Simulation summary

* TlGaPAs (P3m1, trigonal), -2% uniaxial strain along [0001]: MACE-MPA-0 (machine-learned potential) energy relative to the unstrained cell 2.709 meV/atom, uniaxial stress, positive in tension -1.664 GPa
* KMnVF₆ (Imma, orthorhombic): PBE+U lattice constant a 7.432 Å, lattice constant b 7.682 Å, lattice constant c 10.74 Å
* GaAl₂BAs₄ (Cm, monoclinic), at 1 GPa: PBE longest distance from Ga to its first shell of neighbours 2.522 Å, change in volume -1.719 %
* Ba₂SnTiO₆ (P4/mmm, tetragonal): SevenNet-l3i5 (machine-learned potential) volume 13.9 Å³ per atom
* Sr2ZrTiO6 (I4/m): PBEsol static dielectric constant 74.0
* HfSSe, sheet, +2.4% biaxial strain in its plane: rSCAN (remark: without LO-TO splitting) highest zone-center phonon 298 cm⁻¹
* tantalum(IV) sulfide (TaS₂), 2D sheet, +3.2% biaxial strain in its plane: PET-MAD-S 1.6 (machine-learned potential) (remark: without LO-TO splitting) highest zone-center phonon 347 cm⁻¹
* cubic perovskite lanthanum orthoferrite: RPBE density of states within about 0.2 eV of the Fermi level 0.473 states/eV per atom, spin polarisation near the Fermi level -53.94 %, largest spin moment on one atom 2.809 μB; vs observed: LaFeO3 (Pnma): ordered moment 4.6 μB (for Fe)
* CsPbClI₂ (Pmmm, orthorhombic), at 3 GPa: PBE hole mass (harmonic mean over directions) 0.391 m_e
* MnPtNi₆ (P4/mmm, tetragonal): PBEsol (remark: doubtful) magnetic moment 0.82 μB per atom
* InGaAlP3 (P3m1), -2% biaxial strain in the (0001) plane: HSE06@PBE computed band gap 1.87 eV
* Mg4SnSiO8 (F-43m), -0.8% biaxial strain in the (001) plane: PBEsol density 4.271 g/cm³, mean distance to the nearest neighbour 1.869 Å, shortest distance from Si to its first shell of neighbours 1.695 Å, longest distance from Si to its first shell of neighbours 1.695 Å, strain normal to the (001) plane 0.777 %
* CsLiNiF₆ (F4̄3m, cubic): mBJ electron effective mass 7.57 electron masses
* NaLaVO4 (I4mm), +1.8% shear strain between [001] and [100]: vdW-DF-C09 computed band gap 0.00 eV
* TiTaMoSi6 (P2): SevenNet-l3i5 (machine-learned potential) volume 14.1 Å³ per atom
* B2 rhodium aluminide: PBE+SOC density of states within about 0.2 eV of the Fermi level 0.246 states/eV per atom, mean Fermi velocity 5.343 10⁵ m/s
* Fe (I4/mmm), -3% biaxial strain in the (100) plane, other dimensions held: PBE (remark: doubtful) energy relative to the unstrained cell 34.06 meV/atom
* boron nitride (BN) (F4̄3m, cubic), -1.5% uniaxial strain along [111]: LDA lowest optical phonon at the zone centre (negative if imaginary) 1080 cm⁻¹
* scandium(III) oxide (Sc₂O₃) (R3̄c, rhombohedral), -2% uniaxial strain along [1-100]: HSE03 computed smallest direct gap 5.936 eV; vs observed: unstrained Sc2O3 (Ia-3): band gap 6.0 eV (approximate)
* Zn2In2O5 (P63/mmc): PBEsol volume 12.9 Å³ per atom
* Cd₂ZnS₂Se (Imm2, orthorhombic), -3.6% uniaxial strain along [010], other dimensions held: HSE06@PBE computed band gap 2.12 eV
* PbFCl-type calcium hydride bromide, -1% biaxial strain in the (001) plane: PBE+D3(BJ) (remark: without LO-TO splitting) highest zone-center phonon 1036 cm⁻¹
* alpha-quartz SiO2 (P3121), +2.4% biaxial strain in the (0001) plane, other dimensions held: PW91 energy relative to the unstrained cell 3.553 meV/atom, mean in-plane stress, positive in tension 1.703 GPa
* TiTaNbN₃ (Imm2, orthorhombic), +3.6% biaxial strain in the (010) plane: r2SCAN longest distance from Ta to its first shell of neighbours 2.241 Å, strain normal to the (010) plane -1.571 %